Computed values

| crystal | system | method | remark | result |
|---|---|---|---|---|
| V_O defect in the interface region of a-Al2O3 on a-In3GaZn2O8 | 2.0 Å deep in the a-Al2O3 layer measured from interface 1, bonded to 2 Al and 1 In | r2SCAN | one site in one model; one charge is only metastable; a nearby site is lower; a lower state of another sort isn't counted; includes a wider rearrangement of the stack; not converged with the cell's size; a lower structure may be missing; the same calculation in HSE06 missed its lab check | transition level above valence band of amorphous In3GaZn2O8 (+2/+1) 2.17 eV; transition level above valence band of amorphous In3GaZn2O8 (+2/0) 1.78 eV |
| oxygen-vacancy–hydrogen complex near the interface of an amorphous HfO2 film on amorphous In3GaZn2O8 | 0.0 Å into the a-HfO2 from interface 2 | TASK | one site in one model; the glass itself may hold the carrier; the passivant doesn't stay bonded at the defect; includes a wider rearrangement of the stack; the same calculation in HSE06 missed its lab check | transition level above valence band of amorphous In3GaZn2O8 (+3/+1) 2.00 eV |